First-principles data

| Compound | Case | Theory | Remark | Molecular ΔE$_{ads}$ (negative for binding) [eV] |
|---|---|---|---|---|
| a-Si$_{3}$N$_{4}$ with 4.3 NH$_{2}$/nm² and 4.3 NH/nm² | tricarbonyl(trimethylenemethane)ruthenium adsorbed on a full inhibitor layer of butanal (bound by butanal → C4H8O*; 0.9 per nm²), 1.16 nm² cell | r2SCAN+rVV10 | not checked against measurements; one patch of a glass that a learned potential made; the slab has a lower form | -0.76 |
| bare Ru(0001) | bis(cyclopentadienyl)dimethylhafnium adsorbed on a full inhibitor layer of pyridine (bound by pyridine → pyridine*; 2.5 per nm²), less one molecule per cell,, 1.57 nm² cell | rev-vdW-DF2//r2SCAN+rVV10 | not checked against measurements | -1.33 |
| a-SiO$_{2}$ with an OH site density of 4.1 sites/nm² | tetrakis(dimethylamido)hafnium adsorbed on a full inhibitor layer of butyl(dimethylamino)dimethylsilane (bound by SiMe2(nBu)(NMe2) + H* → SiC6H15* + C2H7N; 2.1 per nm²), less one molecule per cell,, 1.45 nm² cell | r2SCAN+rVV10 | not checked against measurements; one patch of a glass that a learned potential made; the slab has a lower form | -1.12 |
| clean W(110) surface | MoOF4 adsorbed on a full inhibitor layer of bis(dimethylamino)dimethylsilane (bound by SiMe2(NMe2)2 → SiC4H12N* + C2H6N*; 1.3 per nm²), 1.48 nm² cell | rev-vdW-DF2//r2SCAN+rVV10 | not checked against measurements | -1.23 |
| bare Mo(110) | Mo(CO)6 adsorbed on a full inhibitor layer of benzenethiol (bound by PhSH → C6H5* + S* + ½ H2; 2.0 per nm²), 1.54 nm² cell | optB88-vdW//r2SCAN+rVV10 | not checked against measurements | -0.59 |
| native copper oxide modeled as Cu$_{2}$O(100) with 5.6 bridging OH nm⁻² | butylphosphonic acid adsorbed, 1.43 nm² cell | r2SCAN+rVV10 | not checked against measurements | -1.66 |
| a-Al$_{2}$O$_{3}$ with an OH site density of 7.2 sites/nm² | tetrakis(dimethylamido)molybdenum adsorbed on a full inhibitor layer of aniline (bound by aniline + OH* → C6H6N* + H2O; 4.5 per nm²), 1.11 nm² cell | rev-vdW-DF2//r2SCAN+rVV10 | not checked against measurements; one patch of a glass that a learned potential made; the slab has a lower form | -0.58 |
| bare Cu(111) | tetrakis(dimethylamido)hafnium adsorbed on a full inhibitor layer of pyridine (bound by pyridine → C5H4N* + ½ H2; 4.7 per nm²), less one molecule per cell,, 1.48 nm² cell | r2SCAN+rVV10 | not checked against measurements | -0.98 |
| a-TiO$_{2}$ with an OH site density of 4.1 sites/nm² | tetrakis(dimethylamido)hafnium adsorbed on a full inhibitor layer of ethanol (bound by EtOH + OH* → C2H5O* + H2O; 4.1 per nm²), 1.46 nm² cell | rev-vdW-DF2//r2SCAN+rVV10 | not checked against measurements; one patch of a glass that a learned potential made | -1.34 |
| bare TiN(100) slab | tricarbonyl(2,3-dimethylbutadiene)ruthenium adsorbed on a full inhibitor layer of butanethiol (bound by BuSH → C4H9S* + ½ H2; 5.6 per nm²), 1.78 nm² cell | rev-vdW-DF2//r2SCAN+rVV10 | not checked against measurements; its electronic state is in doubt; the reference layer relaxed to a lower form | -0.40 |
| Si(100)-(2×1) with H-Si-Si-H surface dimers (one H per dimer atom) | dicarbonyl(methylcyclopentadienyl)(nitrosyl)molybdenum adsorbed, 1.18 nm² cell | HSE06-D3(BJ)//r2SCAN+rVV10 | not checked against measurements | -0.70 |
| hydroxylated monoclinic ZrO2(-111), with 4.5 bridging OH per nm² | H2O adsorbed on a full inhibitor layer of butylphosphonic acid (bound by BuPO3H2 + OH* → PC4H10O3* + H2O; 4.5 per nm²), 1.33 nm² cell | rev-vdW-DF2//r2SCAN+rVV10 | r2SCAN+rVV10 missed its lab check on layers' densities and losses; the reference surface relaxed to a lower form | -0.36 |